We ran r²SCAN on rhombohedral tantalum niobium carbide (TaNbC2) in R-3m and found that its net magnetic moment μ is 0.0 Bohr magnetons per atom.
We ran r²SCAN on Pb3Zr12O10 in Fm-3m and found that its crystallographic density D_x is 7.99 g/cm3, its decomposition energy ΔE_d (compound minus competing phases) is 117 meV per atom, its E_coh is 6.49 eV/atom and its density of states at the Fermi level is 0.44 per eV per atom.
When orthorhombic niobium palladium telluride (NbPd3Te) in Pmmm is calculated with r²SCAN, the G is 32 GPa and the Young modulus is 79 GPa.
When trigonal PbNi2Re2TeO14 in P3 is calculated with r²SCAN+U+rVV10, the bulk modulus is 57 GPa.
We ran r²SCAN on the point defect Vac_O^0 in tetragonal cadmium oxyorthosilicate in P4/nmm (O-rich) and found that its defect formation energy is 2.9 eV.
When the (100) facet of orthorhombic yttrium indium aluminum oxide (YInAl2O6) in Pmc21 is calculated with r²SCAN, the ionisation energy is 5.8 eV.
When orthorhombic silver hafnium iridium sulfide (AgHfIrS4) in Imma is calculated with r²SCAN, the electronic part of the relative permittivity at the r²SCAN level is 10.00.
When cubic silver iridium oxide (AgIrO3) in Pn-3 is calculated with r²SCAN, the max. atomic moment is 0.40 Bohr magnetons, the magnetization is 0.04 T, the Fermi-level spin polarization magnitude is 22 % and the ferromagnetic stabilization energy relative to the lowest competing magnetic order is -14 meV per magnetic atom.